Simulation summary

GGA-PBEsol gives a neutral vacancy on the lanthanum sublattice in Ir₄ScLa [F4̄3m] (24-atom cell, from the pure elements) a formation energy E_f of 3.3 eV.

LDA gives ordered HfTe₁.₅Se₀.₅ [P3m1] a density of electronic states g(E) within roughly 0.4 eV on either side of the Fermi level of 0.280 states/eV per atom.